Calculated properties

According to r²SCAN+rVV10, a neutral Ti vacancy in TaTi4C5 [I4/m] (30-atom cell) has an electronic density of states near the Fermi level (within about 0.4 eV) of 0.254 states/eV per atom. At the HSE06 level, Nb$_{4}$CrFeB$_{4}$ [P4/m] shows a net magnetic moment μ of 0.22 μ_B/atom.